Formula	Symmetry	Theory	Dynamical stabilization temperature from SCPH with an r2SCAN+U-corrected potential [K]	Degree of anharmonicity σ at 300 K excluding zero-point motion (SCPH, potential corrected to r2SCAN+U)	Static ω of the softest unit-cell-doubling mode (SCPH, T = 300 K, ML potential corrected to r2SCAN+U) [1/cm]	Static phonon frequency ω of the lowest-lying optical Γ mode at 300 K via SCPH with an r2SCAN+U-corrected ML force field [1/cm]	Static ω(Γ) of the lowest optical branch, if polar (SCPH, T = 300 K, ML potential corrected to r2SCAN+U) [1/cm]	Static ω_min in the supercell (SCPH, 300 K, r2SCAN+U-corrected MLIP) [1/cm]
Mn2FeO3	P2	self-consistent phonons (a learned potential corrected by r²SCAN+U, on DFT's structure as the potential relaxed it when warm)	0.0	0.30	60	107	107	60